HSE06 predicts that Ir substituting for Pt (14-fold site) in Fe3Co3Pt2Ni2 in Pm (1 in 6) (remark: doubtful: the cells may be in different spin or electronic states, so their differences needn't come from the stated change) has a N(E) within ~0.4 eV of EF of 0.309 states/eV per atom, a spin polarization ratio near the Fermi energy of -37.43 %, a net spin magnetization integrated over the cell of 53.52 μB and a largest atomic spin magnetic moment of 3.318 μB.